Within Boltzmann equation in the hybrid HSE06, LiYMgF6 in P312 (temperature: 300) is found to have a HSE06 lattice thermal conductivity κ_lat at room temperature, averaged over x, y and z of 4.1 W/mK, a κL along the lowest-κ direction at room temperature (HSE06, BTE) of 3.66 W/mK, a max/min LTC anisotropy at room temperature (DFT-HSE06 + BTE) of 1.36, a HSE06-BTE average phonon linewidth normalized by frequency at room temperature of 4.00 % and an off-diagonal fraction κOD/κL at room temperature from phonon Boltzmann transport at the HSE06 level of 11.00 %.
NiO2 in Fd-3m (temperature: 300) was studied in Boltzmann equation in the hybrid HSE06, where its HSE06 lattice thermal conductivity κ_lat at room temperature, averaged over x, y and z equals 100.4 W/mK, its κL along the lowest-κ direction at room temperature (HSE06, BTE) equals 100.43 W/mK, its max/min LTC anisotropy at room temperature (DFT-HSE06 + BTE) equals 1.00, its HSE06-BTE average phonon linewidth normalized by frequency at room temperature equals 0.16 % and its off-diagonal fraction κOD/κL at room temperature from phonon Boltzmann transport at the HSE06 level equals 0.55 %.
Within Boltzmann equation in the hybrid HSE06, AlN in F-43m (temperature: 300) is found to have a HSE06 lattice thermal conductivity κ_lat at room temperature, averaged over x, y and z of 313.6 W/mK, a κL along the lowest-κ direction at room temperature (HSE06, BTE) of 313.65 W/mK, a max/min LTC anisotropy at room temperature (DFT-HSE06 + BTE) of 1.00, a HSE06-BTE average phonon linewidth normalized by frequency at room temperature of 0.18 % and an off-diagonal fraction κOD/κL at room temperature from phonon Boltzmann transport at the HSE06 level of 0.57 %. Experiment gives AlN (P63mc) a thermal conductivity of 180 W/(m K) (substrate ceramic).
CsRbBi2 in P21 (temperature: 300) was studied in Boltzmann equation in the hybrid HSE06, where its HSE06 lattice thermal conductivity κ_lat at room temperature, averaged over x, y and z equals 0.20 W/mK, its κL along the lowest-κ direction at room temperature (HSE06, BTE) equals 0.14 W/mK, its max/min LTC anisotropy at room temperature (DFT-HSE06 + BTE) equals 2.27, its HSE06-BTE average phonon linewidth normalized by frequency at room temperature equals 5.74 % and its off-diagonal fraction κOD/κL at room temperature from phonon Boltzmann transport at the HSE06 level equals 32.33 %.
Within Boltzmann equation in the hybrid HSE06, BAs in P6_3mc (temperature: 300) is found to have a HSE06 lattice thermal conductivity κ_lat at room temperature, averaged over x, y and z of 1032.60 W/mK, a κL along the lowest-κ direction at room temperature (HSE06, BTE) of 694.85 W/mK, a max/min LTC anisotropy at room temperature (DFT-HSE06 + BTE) of 1.73, a HSE06-BTE average phonon linewidth normalized by frequency at room temperature of 0.02 % and an off-diagonal fraction κOD/κL at room temperature from phonon Boltzmann transport at the HSE06 level of 0.01 %. As measured, BAs (zincblende, F-43m) has a thermal conductivity of 1180 W/(m K) (single crystal, 298 K, isotopically pure 11B, highest of many spots, time-domain thermoreflectance).
LaZnGeH in P3m1 (temperature: 300) was studied in Boltzmann equation in the hybrid HSE06, where its HSE06 lattice thermal conductivity κ_lat at room temperature, averaged over x, y and z equals 7.9 W/mK, its κL along the lowest-κ direction at room temperature (HSE06, BTE) equals 6.35 W/mK, its max/min LTC anisotropy at room temperature (DFT-HSE06 + BTE) equals 1.37, its HSE06-BTE average phonon linewidth normalized by frequency at room temperature equals 1.34 % and its off-diagonal fraction κOD/κL at room temperature from phonon Boltzmann transport at the HSE06 level equals 0.89 %.
sulvanite-type Cu3TaS4 in P-43m (temperature: 300) was studied in Boltzmann equation in the hybrid HSE06, where its HSE06 lattice thermal conductivity κ_lat at room temperature, averaged over x, y and z equals 4.8 W/mK, its κL along the lowest-κ direction at room temperature (HSE06, BTE) equals 4.80 W/mK, its max/min LTC anisotropy at room temperature (DFT-HSE06 + BTE) equals 1.00, its HSE06-BTE average phonon linewidth normalized by frequency at room temperature equals 2.80 % and its off-diagonal fraction κOD/κL at room temperature from phonon Boltzmann transport at the HSE06 level equals 2.05 %.
ScAlTeO6 in P42nm (temperature: 300) was studied in Boltzmann equation in the hybrid HSE06, where its HSE06 lattice thermal conductivity κ_lat at room temperature, averaged over x, y and z equals 16.6 W/mK, its κL along the lowest-κ direction at room temperature (HSE06, BTE) equals 16.13 W/mK, its max/min LTC anisotropy at room temperature (DFT-HSE06 + BTE) equals 1.10, its HSE06-BTE average phonon linewidth normalized by frequency at room temperature equals 1.06 % and its off-diagonal fraction κOD/κL at room temperature from phonon Boltzmann transport at the HSE06 level equals 2.62 %.